Simulation summary

formula  space group  experimental value  method  result
tetragonal TiGaAl  I4₁/amd  -  r²SCAN  heat of formation -0.48 eV per atom
BaThN2  R-3m  -  r²SCAN  volume per atom 19.9 A^3/atom
orthorhombic Zn₃(BO₃)₂ (trizinc diborate)  Pnnm  -  r²SCAN  m_e* 0.40 m₀
monoclinic BiThO₂(IO₄)  Pc  -  HSE  calculated bandgap 2.98 eV
triclinic PbNiF₈  P1̄  -  r2SCAN+rVV10  volume per atom 12.0 A^3/atom
rhombohedral Sr₂CuGa  R3m  -  isotropic Eliashberg theory in PBEsol  superconducting transition temperature from isotropic Eliashberg theory 0.1 K
hexagonal bismuth orthophosphate  P3₁21  -  r²SCAN  net magnetic moment μ 0.00 Bohr magnetons per atom
monoclinic Sr₃WO₆ (tristrontium tungstate)  P2₁/c  -  G0W0@r2SCAN (with r2SCAN's spin-orbit coupling added)  calculated G0W0+SOC direct band gap 5.24 eV; calculated offset of the smallest direct gap above the band gap in G0W0 with SOC 0.18 eV
orthorhombic YAlSi  Cmcm  -  r2SCAN+rVV10  net magnetic moment μ 0.00 Bohr magnetons per atom
trigonal TlIn₂Bi₂  P3̄m1  -  r2SCAN+rVV10  ΔE vs. competing phases 35 meV per atom; density of states at the Fermi level 0.33 per eV per atom
tetragonal Cu₂Th₅As₂O₈  I4/mmm  -  r²SCAN  volumetric mass density 9.82 g/cm^3; ΔE vs. competing phases 1 meV per atom; cohesion energy 7.09 eV per atom
rhombohedral ThNbN₃  R3m  -  r²SCAN  heat of formation -1.47 eV per atom
KNH2  P21/m  -  HSE  calculated bandgap 3.62 eV
BaRh2P2  I4/mmm  -  r²SCAN  volumetric mass density 6.78 g/cm^3; cohesion energy 5.04 eV per atom; density of states at the Fermi level 0.648 per eV per atom
trigonal Pb₂SeBr₂  P3̄m1  -  r2SCAN+rVV10  heat of formation -0.87 eV per atom
tetragonal Ti₂Ga₃  P4/m  -  r2SCAN+rVV10  transport spin polarisation P_t (negative for minority spin) 0.0 %; r.m.s. velocity on the Fermi surface 3.89 10⁵ m/s; minimum plasma energy ħω_p over all directions 2.95 eV; ρλ product 15.7 10⁻¹⁶ Ω m²; best-axis resistivity scaling figure of merit ρ_0 × λ 14.4 10⁻¹⁶ Ω m²; ρλ along the worst axis 19.3 10⁻¹⁶ Ω m²
trigonal BaTaO₂N (BTON)  P3₁  -  r²SCAN  volume per atom 13.9 A^3/atom
Tl2TeBr6  Fm-3m  -  r2SCAN+rVV10  frequency of the lowest-lying optic mode at the zone centre -35 cm⁻¹; top of the phonon spectrum at Γ with the LO–TO correction applied 226 cm⁻¹
hexagonal K₅CdP  P6̄m2  -  r²SCAN  volumetric mass density 1.52 g/cm^3; ΔE vs. competing phases 72 meV per atom; cohesion energy 1.42 eV per atom; density of states at the Fermi level 0.53 per eV per atom
hexagonal NaSrSb  P6₃/mmc  -  r²SCAN  volumetric mass density 4.11 g/cm^3; ΔE vs. competing phases 65 meV per atom; cohesion energy 2.77 eV per atom
rhombohedral In₃Sb₂Te₃  R3̄m  -  r2SCAN+rVV10  volumetric mass density 6.89 g/cm^3; ΔE vs. competing phases 197 meV per atom; cohesion energy 2.76 eV per atom; density of states at the Fermi level 0.51 per eV per atom
YRhGe  Pnma  -  DFT-LDA  net magnetic moment μ 0.00 Bohr magnetons per atom
rutile titanium(IV) oxide  -  size of the birefringence 0.287 (rutile, visible), refractive index 2.7 (rutile, pigment)  r2SCAN, of the electrons alone, at long wavelengths  n_max − n_min 0.220; refraction index 2.650
tetragonal Ca₂ZnN₂  I4/mmm  -  an independent-particle absorption spectrum (r2SCAN, shifted to HSE06's gap)  double refraction for 589 nm light 0.688; refractive index n (λ = 589 nm) 2.60; calculated absorption onset relative to the band gap 0.96 eV